First-principles data

compound, case, functional, remark, result
low-cristobalite SiO₂(101) carrying 4.9 single (Q³) SiOH groups per 100 Å², "reaction O-GaEt2* + NH2 → O-GaEt(CH2CH2)* + NH3 (hydrogen abstraction by a radical; following O-H* + GaEt3 → O-GaEt2* + C2H6; the grafted Ga is bonded to one O and one OH of the surface), computational cell spanning 1.63 nm^2", rev-vdW-DF2//r2SCAN+rVV10, not checked against measurements; no other adsorption site was searched, adsorption energy before reaction (negative if bound) -0.53 eV
Cl-covered Si(111), "reaction SiH4(g) + Cl* → SiH3* + HCl(g) (exchange with a surface group; the two bonds swap partners) at a surface Si atom, 1.15 nm² cell", HSE06-D3(BJ)//r2SCAN+rVV10 with a ωB97M-V cluster correction, not checked against measurements, "adsorption energy before reaction (negative if bound) -0.17 eV; reaction energy (from the separated reactants to the separated products) 0.64 eV; reaction energy (from the separated reactants to the adsorbed products, before desorption) 0.47 eV; desorption energy of the gaseous product 0.17 eV"
hydrogen-terminated germanium (110) with one Ge-H bond per top-layer atom, "etch step (*Ge)(*GeH)Ge(OH)2 + HF(g) → (*Ge)GeF(OH)2 + *GeH2 (HF breaking the Ge-Ge chain bond; once the site has reacted with 1 H2O), lateral cell size: 1.36 nm²", HSE06-D3(BJ)//r2SCAN+rVV10, not checked against measurements, "adsorption energy before reaction (negative if bound) -0.58 eV; reaction energy (from the separated reactants to the product) 0.39 eV; reaction energy (from the separated reactants to the product, at the best site found) 0.09 eV"
"β-Si₃N₄(0001) (NH₂: 6.0 nm⁻², NH: 6.0 nm⁻²)", "etch step (*N)2SiF2 + PF3(g) → (*N)SiF3 + *N(PF2) (PF3 breaking the Si-N back bond; once the site has reacted with 1 HF; the site also has a dative bond to *NH2), lateral cell size: 1.50 nm²", HSE06-D3(BJ)//r2SCAN+rVV10, not checked against measurements, adsorption energy before reaction (negative if bound) -0.41 eV